DFT results

crystal, space group, system, expt., functional, remark, result
Ca8Sb5Te, "I-4, no. 82", "Pb_Sb defect (site 1 of 2), substituted fraction x = 1/10", -, DFT-HSE06, -, substitution energy E_sub 1.6 eV
CdHgTe5Zn3, "R3m, no. 160", -, -, DFT-r2SCAN, -, harmonic mean of the directional hole effective masses 0.200 m_0
Ta3MoN4, P2/m, "(110) surface, 5.0 Å film", -, DFT-PBEsol, -, surface energy per unit area 2.3 J/m^2
Ag3GeMg4, "R-3m, no. 166", "(11-20)-oriented surface, 7.0 Å thick film", -, DFT-HSE06, -, calculated band gap 0.0 eV
F6InRh, "R-3, no. 148", "Co_Rh defect, substituted fraction x = 1/4", -, DFT-r2SCAN, -, substitution energy E_sub -1.3 eV
Ga2Mg4Sr, "Cmmm, no. 65", "(100)-oriented surface, 4.5 Å thick film", -, DFT-r2SCAN, doubtful, density of states N(E) averaged over approximately EF ± 0.2 eV 0.598 states/eV per atom
Pd5AuCu2, I4/mmm, "Cd substituting for Cu, 12.5% Cd", -, DFT-PBEsol, -, density of states N(E) averaged over approximately EF ± 0.4 eV 0.870 states/eV per atom
β-TaNO, P21/c, "P substituting for N, 1 in 16", undoped TaNO (P21/c): band gap 2.5 eV, DFT-HSE06, -, calculated largest eigenvalue gap in the neighborhood of the Fermi level 2.207 eV; calculated energy gap between occupied and unoccupied states 2.207 eV
RhSrZn, -, "(100) slab, thickness t ≈ 9 Å (ordered-cell indices), Ru substitution at the outermost Rh sites", -, HSE12s, -, calculated band gap 0.0 eV
Mg2Rh, "I4/mmm, no. 139", "(110)-oriented surface, 4.5 Å thick film", -, DFT-PBEsol, -, density of states N(E) averaged over approximately EF ± 0.2 eV 0.777 states/eV per atom
CeCoGe3, -, "(100) film, about 11 Å thick, with Y for the outermost Ce", -, SOGGA, -, vacuum work function 4.2 eV
BaGaPd, -, "(110) slab, thickness t ≈ 10 Å (ordered-cell indices), Sr substitution at the outermost Ba sites", -, DFT-r2SCAN, -, density of states N(E) averaged over approximately EF ± 0.2 eV 0.609 states/eV per atom
C7Hf4Zr3, "R-3m, no. 166", "neutral Zr_Hf defect (site 1 of 2), supercell size: 42 atoms", -, MS-B86bl, -, density of states N(E) averaged over approximately EF ± 0.4 eV 0.145 states/eV per atom
AgF5K, "C2/m, no. 12", -, -, DFT-r2SCAN, -, density of states N(E) averaged over approximately EF ± 0.2 eV 0.072 states/eV per atom
K2Cd2STeSe, Cm, -, -, SevenNet-l3i5 (machine-learned potential), -, K0 16 GPa
AsBaFHg, "P4/nmm, no. 129", "(100)-oriented surface, 8.9 Å thick film", -, DFT-r2SCAN, -, surface energy per unit area 0.5 J/m^2